Calculations on W on Hf's site near the interface of monoclinic HfO2(001) on amorphous SiO2 (site bonded to 7 O atoms, 1.1 Å on the monoclinic HfO2 side of interface 2) with HSE06 (remark: one site in one model; this method missed its lab check) yield a Fermi contact coupling of 183W at the atom carrying the most spin, charge state -2 of 21.2 MHz.